Simulation summary

Calculations on In₂Nb in P4/mmm with DFT-r2SCAN yield a field gradient Vzz (Nb) of 3.53 ×10²¹ V/m², a field gradient's asymmetry (Nb) of 0.00, a quadrupole coupling size (Nb) of 27.3 MHz, a highest NQR line (Nb) of 4.56 MHz, a field gradient Vzz (In) of -11.1 ×10²¹ V/m² and a field gradient's asymmetry (In) of 0.00.
Calculations on NbTaCaO₆ in P3̄1c with DFT-r2SCAN yield a distance to the next valence band of 0.00 eV.
With r²SCAN+rVV10, we obtain for Na2AgPaBr8 in P2/m a field gradient Vzz (Na) of 0.69 ×10²¹ V/m², a field gradient's asymmetry (Na) of 0.29, a quadrupole coupling size (Na) of 1.74 MHz, a highest NQR line (Na) of 0.885 MHz, a field gradient Vzz (Ag) of -15.1 ×10²¹ V/m² and a field gradient's asymmetry (Ag) of 0.23.
With DFT-r2SCAN, we obtain for Co₄FeGe in C2/m an elastic constant (C46) of 3.1 GPa.
Calculations on CoK₆F₈ in R3̄m with r²SCAN+U yield a mean electron mass of 0.96 m_e.
With r²SCAN + spin-orbit coupling, we obtain for LaMg2TaN4 in Pmn21 a valence spin splitting of 0.00 meV, a valence spin splitting coefficient α of 0.10 eV Å and a conduction spin splitting of 0.00 meV.
Calculations on AgSr₄ in Fdd2 with DFT-r2SCAN yield an electrons per atom (filled shells, Ag 4d) of 9.9 and a band centre from the Fermi level (filled shells, Ag 4d) of -5.33 eV.
Calculations on C₆H₆N₆O₃ in P2₁/m with r²SCAN+rVV10 shifted to the HSE06 gap yield a refractive index at 589 nm (along b) of 1.49, a refractive index at 589 nm (along a) of 1.93 and a refractive index at 589 nm (perpendicular to the ab plane) of 2.15.